According to r2SCAN meta-GGA, HfRhAuZn [I-4m2] has a ΔE_f of -0.61 eV atom⁻¹.
According to r2SCAN meta-GGA, Rb2SnO2 [P-1] has a ΔE_f of -1.52 eV atom⁻¹.
At the r2SCAN meta-GGA level, Sc4NiZn [F-43m] shows a ΔE_f of -0.32 eV atom⁻¹.
At the r2SCAN meta-GGA level, Cs2KSnF8 [P2/m] shows a ΔE_f of -2.70 eV atom⁻¹.
According to r2SCAN meta-GGA, IrGaGe2 [Cmcm] has a ΔE_f of -0.19 eV atom⁻¹.
According to r²SCAN+rVV10, Rb4KTl3Cl8 [R-3m] has a ΔE_f of -1.86 eV atom⁻¹.
At the r2SCAN meta-GGA level, YTiZn2 [P4/mmm] shows a ΔE_f of -0.26 eV atom⁻¹.
According to r²SCAN+rVV10, La3RhSb [Pnma] has a ΔE_f of -0.99 eV atom⁻¹.